First-principles data

hexagonal PtY2Si3 (P6/mmm); r²SCAN; vibrational free energy at 50 K: 40 meV per atom; vibrational free energy at 100 K: 37 meV per atom; vibrational free energy at 200 K: 21 meV per atom; vibrational free energy at 298 K: -5 meV per atom; vibrational free energy at 600 K: -126 meV per atom; vibrational free energy at 1000 K: -344 meV per atom